First-principles data

At the r²SCAN-D4//ωB97X-D3(BJ) level, the gas-phase dissociation CuCp(py) → CuCp + pyridine (py: pyridine) (remark: not checked against measurements) shows a 0 K bond dissociation energy of 1.97 eV. At the DFT (r2SCAN) level, the 180° domain boundary on (112̄0) in wurtzite ZnS (the armchair inversion boundary, at -2% biaxial strain across the polar axis) (remark: not checked against measurements) shows a wall energy of 213.8 mJ/m², an areal energy barrier for rigid domain-wall motion by one step of 151.7 mJ/m² and a polarization change across the domain wall of 134.4 μC cm⁻². At the ωB97M-V//ωB97X-D3(BJ) level, the gas-phase dissociative ionization e⁻ + W(C2Me2)(CO)4 → W(CO)4⁺ + MeC≡CMe + 2 e⁻ (C2Me2: 2-butyne) (remark: not checked against measurements; far from the other functionals) shows a 0 K thermochemical limit for the reaction of 10.38 eV. According to ωB97M-V/SMD//B3LYP-D4, the third transition state in the aqueous cleavage of the B-O bond of B(OH)2-OSi(OH)3 (a cluster model of borosilicate glass) by acetic acid (3 further explicit waters, etchant at 1 mol/L, associative path; at this point: B-O breaks) has a B–O(leaving group) Wiberg bond index of 0.30, an IAO net charge q(B) of the central atom of 0.93 e and an intrinsic atomic orbital (IAO) charge of the departing oxygen of -0.84 e. According to ωB97M-V//r²SCAN+rVV10, the reaction HfCl4 → HfCl3* + Cl* at a full inhibitor layer of aniline (bound by aniline → C6H6N* + H*; 1.4 per nm²), less one molecule per cell, on dried amorphous SiO2, with strained, exposed Si and 1.4 free OH per nm² (1.45 nm² cell) (remark: not checked against measurements; one patch of a glass that a learned potential made; the slab has a lower form) has an ETS relative to the separated reactants of -1.01 eV, an activation barrier from the adsorbed state of 0.45 eV, an ETS(inhibited) − ETS(uninhibited), each at its best site of 0.06 eV and an adsorbed-product state energy with respect to the isolated reactants of -3.32 eV. At the harmonic transition-state theory on r²SCAN+rVV10//rev-vdW-DF2 level, CHNH₂(ads) → CNH₂(ads) + H(ads) on Si-terminated NbSi₂(101̄2) (remark: the same calculation in rev-vdW-DF2 missed its lab check on barriers; the surface itself rearranges) shows a log₁₀ of the forward rate constant kf (s⁻¹) at 200 °C of 5.6, a log₁₀ of the forward rate constant kf (s⁻¹) at 300 °C of 6.9, a log₁₀ of the forward rate constant kf (s⁻¹) at 400 °C of 7.9 and a base-10 logarithm of the per-site reverse rate constant in s⁻¹ at 300 °C and unit coverages of 5.5. According to r²SCAN-D4//ωB97X-D3(BJ), gaseous Ni(vtms)(CO)2 (name: dicarbonyl(vinyltrimethylsilane)nickel) (remark: not checked against measurements; the double hybrid and the other functionals disagree) has an ionisation energy (vertical) of 8.18 eV and an adiabatic ionisation energy of 7.95 eV. According to ωB97M-V/SMD//B3LYP-D4 with 12 explicit outer waters, [Sn(H₂O)₆]⁴⁺ in aqueous solution (octahedral, singlet) has an average net IAO charge on all outer waters combined of 1.39 e.